First-principles data

[r2SCAN meta-GGA] monoclinic V₂Sn₂TiS₆ (C2/m): plasma frequency = 1.60 eV, rms Fermi velocity = 2.79 ×10⁵ m/s, resistivity times mean free path = 62.7 ×10⁻¹⁶ Ω m², lowest plasma frequency = 0.70 eV, highest plasma frequency = 2.58 eV, resistivity times mean free path along best axis = 27.1 ×10⁻¹⁶ Ω m²
[r2SCAN meta-GGA] tetragonal AlSc₂Y₆ (P4₂/mnm): plasma frequency = 1.41 eV, rms Fermi velocity = 1.51 ×10⁵ m/s, resistivity times mean free path = 40.6 ×10⁻¹⁶ Ω m², lowest plasma frequency = 1.02 eV, highest plasma frequency = 1.96 eV, resistivity times mean free path along best axis = 22.1 ×10⁻¹⁶ Ω m²
[r2SCAN meta-GGA] HfTiCu (I4mm): plasma frequency = 3.27 eV, rms Fermi velocity = 3.69 ×10⁵ m/s, resistivity times mean free path = 18.7 ×10⁻¹⁶ Ω m², lowest plasma frequency = 2.54 eV, highest plasma frequency = 3.57 eV, resistivity times mean free path along best axis = 15.3 ×10⁻¹⁶ Ω m²
[r2SCAN meta-GGA] hexagonal Al₂Pt₃Ti₃ (P6₃/mcm): plasma frequency = 2.72 eV, rms Fermi velocity = 3.10 ×10⁵ m/s, resistivity times mean free path = 24.0 ×10⁻¹⁶ Ω m², lowest plasma frequency = 2.67 eV, highest plasma frequency = 2.81 eV, resistivity times mean free path along best axis = 16.0 ×10⁻¹⁶ Ω m²
[r2SCAN meta-GGA] tetragonal FeMn₄Nb₅ (P4/mmm): plasma frequency = 3.89 eV, rms Fermi velocity = 3.90 ×10⁵ m/s, resistivity times mean free path = 16.2 ×10⁻¹⁶ Ω m², lowest plasma frequency = 3.56 eV, highest plasma frequency = 4.04 eV, resistivity times mean free path along best axis = 14.2 ×10⁻¹⁶ Ω m²
[r2SCAN meta-GGA] monoclinic Pt₃Pd₆Fe (P2₁/m): plasma frequency = 3.94 eV, rms Fermi velocity = 2.90 ×10⁵ m/s, resistivity times mean free path = 12.2 ×10⁻¹⁶ Ω m², lowest plasma frequency = 3.75 eV, highest plasma frequency = 4.21 eV, resistivity times mean free path along best axis = 10.7 ×10⁻¹⁶ Ω m²
[r2SCAN meta-GGA] tetragonal NiCrV₂ (P4/mmm): plasma frequency = 3.80 eV, rms Fermi velocity = 3.69 ×10⁵ m/s, resistivity times mean free path = 14.0 ×10⁻¹⁶ Ω m², lowest plasma frequency = 3.39 eV, highest plasma frequency = 4.51 eV, resistivity times mean free path along best axis = 10.0 ×10⁻¹⁶ Ω m²
[r2SCAN meta-GGA] orthorhombic Cu₂GeTe₂S (Imm2): plasma frequency = 1.97 eV, rms Fermi velocity = 4.10 ×10⁵ m/s, resistivity times mean free path = 55.4 ×10⁻¹⁶ Ω m², lowest plasma frequency = 1.39 eV, highest plasma frequency = 2.66 eV, resistivity times mean free path along best axis = 34.6 ×10⁻¹⁶ Ω m²